Computed values

compound  space group  case  theory  remark  Fermi contact term for ⁶⁹Ga [MHz]  Ga-69 dipolar hyperfine constant A_dip (A∥ = A_iso + 2A_dip) [MHz]
wurtzite GaN  P63mc  Ca on Ga's site next to Sc on Ga's site, charge 0, spin 1/2, about C1 symmetry, nucleus: Ga with 4 N at 1.92 to 1.96 Å, 1.96 Å from the atom with the most spin, the lower in isotropic coupling's size of 2 such  DD-PBE0 on HSE06 geometries  the isotropic part lacks core polarization  -90.8  1.71